Computed values

## Pd(SO4)2·2H2O (P21/c)
HSE06 results
calculated energy band gap of an isolated layer: 2.87 eV

## LaHBrF (R$\bar{3}$m)
HSE06 results
calculated energy band gap of an isolated layer: 5.51 eV

## Ca$_{2}$LaIr (Cmcm)
r2SCAN+rVV10 results
calculated energy band gap of an isolated layer: 0.00 eV

## Cu$_{2}$MoSe$_{4}$ (P$\bar{4}$2m)
HSE06 results
calculated energy band gap of an isolated layer: 1.65 eV